Q: What does TASK give for substitutional W on the Li site (site 2 of 2) in hexagonal lithium peroxide (space group P63/mmc, No. 194) (on 1 of 16 sublattice sites) (remark: doubtful)?
A: The total spin moment per cell is 0.480 μB and the highest spin magnetic moment among all atomic sites is 0.233 μB.